[r2SCAN-D4//ωB97X-D3(BJ)] F atom elimination from CH2FI upon gas-phase electron capture to leave the CH2I⁻ anion (remark: not checked against measurements): 0 K thermochemical threshold energy = 3.53 eV
[r2SCAN+rVV10] α-cristobalite SiO2(101) with a single-silanol density of 4.9 nm⁻², gain peak (mostly the symmetric C-H stretch of CH3 bonded to O) in the infrared difference spectrum (after less before, reacting groups only, field normal to the surface, 20 cm-1 line width) of the step O-H* + Si(nPr)(OMe)3 → O-Si(nPr)(OMe)2* + MeOH, 1.6 nm² surface cell (remark: not checked against measurements; the product may have lower forms): ΔIIR gained per cell (equal-height single line) = 46 km/mol
[rev-vdW-DF2//r2SCAN+rVV10] AlEt3 adsorbed on amorphous InGaZnO4 with 6.9 OH per nm², coverage 0.86 per nm², reacted: split into AlC4H10 (on O) and C2H5 (on Ga), 1 Al-C bond opened (remark: not checked against measurements; one small patch, and a learned potential made the glass; counts from the monomer, though the vapour can be largely dimers; the surface is metastable, as it has a lower form; other products may be lower): reactive adsorption energy from the gas (negative if exothermic) = -2.22 eV
[harmonic transition-state theory on rev-vdW-DF2] the reaction SiH2N(C(CH3)(NCH3))(CH3)* → Me-amd* + SiH2* on Ni/Si-terminated NiSi(111), Me-amd: N,N'-dimethylacetamidinate (remark: this method missed its lab check on barriers): log₁₀ of the forward rate constant kf (s⁻¹) at 200 °C = 4.6, log₁₀ of the forward rate constant kf (s⁻¹) at 300 °C = 6.3, log₁₀ of the forward rate constant kf (s⁻¹) at 400 °C = 7.5, log₁₀(k_−1/s⁻¹), reverse step, per site with θ = 1 for each reacting adsorbate, T = 300 °C = 4.4
[r2SCAN+rVV10] 2×1-reconstructed (100) face of germanium with each row consisting of identically oriented OH–Ge–Ge–H dimers, band of the Mo-O stretch of O bonded to Ge and Mo (mixed with the Ge-O stretch of O bonded to Ge and Mo; one mode per cell) at the reacting site after the step O-H* + MoO2Cl2 → O-MoO2Cl* + HCl, 1.3 nm² surface cell (remark: not checked against measurements; this method's intensities are noisy on Si and Ge, and weak ones by twofold or more; the product may have lower forms): out-of-plane IR intensity per cell = 74 km/mol
[r2SCAN+rVV10] fluorine-terminated m-HfO2(-111) with a F surface density of 18.3 nm⁻², ligand transfer F* + HCOOH → HCOO* + HF, which hands HCOO to a top Hf atom (originally bonded to 5 F and 3 O), 1.31 nm² supercell (remark: this method missed its lab check on barriers; the saddle may be that of another motion; the starting site has a lower form; the surface is metastable, as it has a lower form): activation energy from the adsorbed state = 1.38 eV, ETS − E_separated reactants = 0.09 eV, energy barrier of the back reaction from the adsorbed products = 0.07 eV
[r2SCAN-D4//ωB97X-D3(BJ)] electron-impact ion-pair formation from gas-phase SiCl2(OH) giving SiCl(OH)⁺ and Cl⁻ (remark: not checked against measurements): 0 K thermochemical threshold energy = 8.58 eV
[r²SCAN] RuAl intermetallic (Pm-3m, #221), unsupported nanowire of diameter 1.2 nm with its axis along [110], made, periodic Al18Ru18 cell of 36 atoms, current parallel to the wire, at 300 K (remark: not checked against measurements; magnetic here, unlike the bulk, perhaps spuriously; functionals differ widely on its moments): ballistic conductance Gb = 5.26 G₀, ballistic conductance per unit cross-sectional area = 0.360 ×10¹⁵ S/m², ballistic conductance per unit area relative to bulk = 0.264, relative conductivity σ/σ_bulk (constant-τ approximation, same τ for both) = 0.145, relative contribution of the majority spin channel to the total ballistic conductance = 41 %
[PBE0-D3(BJ)] gas-phase reaction MoHCl3(thf)2 → MoCl2(thf)2 + HCl, thf: tetrahydrofuran: magnitude of the imaginary vibrational frequency at the first-order saddle point = 638 cm⁻¹, breaking Mo-H bond length in the transition state = 2.051 Å, breaking Mo-Cl bond length in the transition state = 2.573 Å, r‡(Cl···H), forming = 1.390 Å
[optB88-vdW//rev-vdW-DF2] the reaction Ir(cyclo[CCH2CH2CHCHCH2CH2CH])* → Ir* + cyclo[CCH2CH2CHCHCH2CH2CH]* on Ir(111) precovered with 3.9 O per nm², 1.03 nm² cell (remark: the same calculation in rev-vdW-DF2 missed its lab check on clean surfaces' barriers; the saddle has no imaginary mode on a rigid slab; the layer rearranges into a higher form than its reference, and a lower one may exist; the barrier may be too low, as DFT didn't follow the whole path; DFT didn't follow the whole path): forward barrier Ea,fwd, referenced to the adsorbed reactant = 1.93 eV, Ea,rev (from separately adsorbed products) = 1.29 eV, change in transition-state energy from the clean surface, with both energies relative to the gas = 0.45 eV
[a mean-field microkinetic model on r2SCAN+rVV10//rev-vdW-DF2 (worse than guessing on published processes)] molybdenum thermal ALD on the Mo(110) surface by alternating MoOCl3 and Al(CH3)3 pulses, doses: 10 Pa for 2 s then 100 Pa for 10 s, with 5 s purges (remark: this model missed its lab check; saturation is unsure, as dense layers rebuild the surface; no growth of Mo, with solid C favoured; that may be false, as this functional puts deposition too far uphill; a gap in growth may be false, as a full layer can jam in the model): net growth per cycle of molybdenum at a deposition temperature of 200 °C = 0.00 atoms/nm², net growth per cycle of molybdenum at a deposition temperature of 300 °C = 0.00 atoms/nm², net growth per cycle of molybdenum at a deposition temperature of 400 °C = 0.00 atoms/nm²
[r2SCAN on r2SCAN+rVV10 geometries] surface-hydroxylated (0001) α-Al2O3 (areal density of bridging OH = 15.3 nm⁻²), C atom (bonded to H, O and 2 C; one of 4 alike) of intact adsorbed Hf(OiPr)4, 0.73 nm⁻² coverage: Bader charge on C in the ground state = 0.53 e, Q_Bader of C (final state, incl. core-hole charge) = -0.56 e, adsorbate Bader electron gain in the core-hole state (overstates charge transfer) = 0.09, max–min spread in initial-state C 1s chemical shifts among like atoms = 0.29 eV
[LAK on r2SCAN geometries] InGaZnO4 (R3m) with La on 25% of the In sites (3.1×10²¹ cm⁻³), crystal with Ga and Zn in separate layers, periodic array of neutral dopants, at the undoped r2SCAN lattice, no spin-orbit coupling (remark: not checked against measurements): ratio of doped to pristine conduction band velocity where EF would lie with one electron per dopant, corrected for the array's zone folding = 1.03, unfolded conduction-band spectral weight at the Fermi level expected for one electron per dopant = 89 %, site-projected CB weight on La (at the filling level for 1 electron/dopant) = 0.9 %, projected weight of the undoped conduction band on the atom to be replaced, at the level one electron per dopant would reach = 5.9 %
[r2SCAN+rVV10] Si(110) surface covered with adsorbed hydrogen, reaction SnH4(g) + H* → SnH3* + H2(g) (exchange with a surface group; the molecule's Sn atom gives one of its own H atoms to the leaving group, and takes the surface's) at a surface Si atom, 1.25 nm² supercell (remark: not checked against measurements): activation energy from the adsorbed state = 1.99 eV, ETS − E(separated reactants) = 1.81 eV, reverse barrier height with respect to the products in their adsorbed state = 2.27 eV, ΔE‡_overall, largest rise from any state to a subsequent one, desorption step included = 1.99 eV
[r2SCAN+rVV10] AlN(10-10) slab with 3.2 HF per nm² adsorbed on its originally bare surface, 0.93 nm² supercell: average Bader charge, before surface modification, on surface N atoms that receive 1 added H = -2.42 e, avg. Bader partial charge, surface N carrying 1 added H, after modification = -2.07 e, average initial length of the N–Al back bonds left unbroken by the modification, for surface N atoms that bond to 1 added H = 1.804 Å, mean bond distance from surface N carrying 1 added H to its back-bonded Al neighbours, intact bonds, after modification = 1.888 Å
[ωB97M-V/SMD//B3LYP-D4 with no outer waters] the aqueous conversion of [Ru(OH)3(H2O)3]⁺ (octahedral, triplet) to [Ru(OH)3(H2O)3]⁺ (octahedral, singlet) (remark: not checked against measurements): standard-state Gibbs free energy change (25 °C) = 4.5 kJ/mol
[r²SCAN] Al (Fm-3m, #225), Ca on a lattice site: relaxation volume in a 216-site supercell = 18.4 Å^3, nearest defect atom–Al distance = 2.93 Å
[PBE0-D3(BJ) on r2SCAN+rVV10 geometries] a-C:H network whose H atomic fraction is 36% (represented by C96H54), one H2 molecule, lowest-energy interstitial site of one cell, centre 2.39 Å from the nearest pristine host atom, shortest nonbonded contact H···H 2.29 Å (remark: not checked against measurements; the glass is a bond-switching model): E_sol (vs. free gas, < 0 if bound) = -0.06 eV
[optB88-vdW//rev-vdW-DF2] H loss from CH3N* to give CH2N* and H* on Si-terminated C49-TiSi2(021) (a axis shortest, b axis longest) (remark: not checked against measurements): ΔE of reaction with adsorbates at infinite separation = 0.31 eV
[a collision-limit estimate on CCSD(T)//PBE0-D3(BJ)] gas-phase reaction InHF2 → InHF + F (remark: not checked against measurements): common logarithm of an upper bound on the high-pressure-limit rate constant in s⁻¹ at 200 °C = -34.1, common logarithm of an upper bound on the high-pressure-limit rate constant in s⁻¹ at 300 °C = -25.2, common logarithm of an upper bound on the high-pressure-limit rate constant in s⁻¹ at 400 °C = -18.9
[PBEsol on r2SCAN+rVV10 geometries] short-circuited Ir/KNbO3/Ir heterostructure (tetragonal P4mm film, all layers (001)-oriented), 17 cation planes thick, ending in KO, fcc Ir strained to fit the film, abrupt single-domain model (remark: not checked against measurements; carriers spilled into the film in r2SCAN+rVV10, so barriers and fields reflect a pinned band edge, not the interface): out-of-plane internal field E_int in the film (positive if parallel to the polarization) = -1.5 MV/cm
[PBE0-D3(BJ)/SMD//B3LYP-D4] H2O2-induced Ge–Si bond oxidation with F⁻ participation in aqueous medium for a cluster mimicking SiGe (Ge(SiH3)(OH)2-SiH3), stepwise oxidation by 1 molar preassociated etchant with 3 added explicit waters (remark: this method missed its lab check; the change with temperature is unreliable; ωB97M-V's barriers for Ge and SiGe are far above those from measured etch rates): log₁₀(k_TST/s⁻¹) per bond (80 °C, [preassociated etchant] = 1 M) = 1.3
[r2SCAN+rVV10] a-Si3N4 with mixed NH2/NH termination (restructured, HCl uptake of 5.2 molecules nm⁻²), 1.16 nm² supercell (remark: a rebuilt layer, which a real surface needn't reach; one patch of a glass that a learned potential made): average Bader charge, before surface modification, on surface Si atoms that receive 1 added Cl = 3.20 e, avg. Bader partial charge, surface Si carrying 1 added Cl, after modification = 3.17 e, average initial length of the Si–N back bonds left unbroken by the modification, for surface Si atoms that bond to 1 added Cl = 1.720 Å, mean bond distance from surface Si carrying 1 added Cl to its back-bonded N neighbours, intact bonds, after modification = 1.715 Å
[HISS] V_O + N near the interface of a-SiO2 on a-InGaZnO4, 6.4 Å into the a-InGaZnO4 from interface 1 (remark: one site in one model; shallow levels aren't counted; includes a wider rearrangement of the stack): most stable defect charge state with the Fermi energy at the amorphous InGaZnO4 valence-band edge = 4 e, equilibrium defect charge in the n-type limit, EF = EC of amorphous InGaZnO4 = -1 e